Computed values

With SevenNet-l3i5 (machine-learned potential), we obtain for PtPdSi (Pm) (+2.25% biaxial strain in the (001) plane, other dimensions held) an energy relative to the unstrained cell of 17.41 meV/atom and a mean in-plane stress, positive in tension of 7.870 GPa.

Calculations on Sn5Bi (R-3m, No. 166) with PET-OMat-S (machine-learned potential) yield a shear modulus (Hill average) of 9.42 GPa, a Young's modulus (Hill average) of 25.83 GPa, an elastic constant C11 of 40.06 GPa, an elastic constant C12 of 24.57 GPa, an elastic constant C13 of 43.57 GPa and an elastic constant C33 of 72.87 GPa.

Measurements on unstrained YN (Fm-3m) find a density of 5.89 g/cm³ (X-ray density). Calculations on rock salt YN (uniaxially strained by -1.5% along [110]) with DFT-PBEsol yield a density of 6.021 g/cm³, a mean distance to the nearest neighbour of 2.414 Å, a shortest distance from N to its first shell of neighbours of 2.414 Å, a longest distance from N to its first shell of neighbours of 2.435 Å and a mean transverse strain of 0.307 %.

With PBE+U, we obtain for CoB2SnO6 (R-3, No. 148) a largest spin moment on one atom of 2.760 μB.

Calculations on ordered Sn0.25Ge0.25Si0.5O2 (P2/m, No. 10) with HSE06@PBE yield a calculated smallest direct gap of 4.012 eV.

Calculations on Mn3Co5 (Im-3m, No. 229) with MEAM (force field) (remark: without LO-TO splitting) yield a highest zone-center phonon of 258 cm⁻¹.

With DFT-HSE06, we obtain for ordered In0.5Ga0.5Se0.75Te0.25 (P3m1, No. 156) (shear strain of +1.2% between the [11-20] and [0001] directions) a calculated band gap of 0.60 eV.

Calculations on CuAlTi2O6 (R3, No. 146) with DFT-PBE yield a bulk modulus of 186 GPa.

Calculations on Sr4AlVO8 (C2/m, No. 12) with DFT-PBE yield a lowest optical phonon at the zone centre (negative if imaginary) of -329.9 cm⁻¹.

Calculations on Ag2CuIn (P3m1) (+6.75% shear strain between [11-20] and [0001]) with r2SCAN+rVV10 yield a density of states within about 0.2 eV of the Fermi level of 0.264 states/eV per atom and a mean Fermi velocity of 10.54 10⁵ m/s.

With PBE+D3, we obtain for Bi4Sn (I4/mmm, No. 139) a calculated band gap of 0.00 eV.

Calculations on a 2D form of ordered Hf0.5Zr0.5Se2 (-2.4% in-plane uniaxial strain perpendicular to the shortest lattice vector) with HSEsol yield a calculated band gap of 0.74 eV.

With vdW-DF2, we obtain for NbW3S7Se (Cm, No. 8) (uniaxially strained by -2% along [100]) a density of states within about 0.4 eV of the Fermi level of 0.234 states/eV per atom.

Calculations on FeCoPd (P3m1, No. 156) (uniaxially strained by +2% along [0001]) with revTPSS yield a magnetic moment of 1.60 μB per atom.

With PET-MAD-S 1.6+D3(BJ) (machine-learned potential), we obtain for ordered WS0.25Se1.75 (P3m1, No. 156) (uniaxially strained by +2.4% along [1-100]) an energy relative to the unstrained cell of 6.771 meV/atom and a uniaxial stress, positive in tension of 4.322 GPa.

Calculations on MgAg2 (Cmcm, No. 63) with DFT-PBEsol yield a density of states within about 0.2 eV of the Fermi level of 0.324 states/eV per atom.